formula, functional, softest optical mode frequency at q = 0 (negative if unstable) [cm⁻¹], average electronic part of the relative permittivity, long-wavelength index of refraction (isotropic average)
ilmenite-type magnesium metastannate, GGA-PBEsol, 153.6, 3.869, 1.967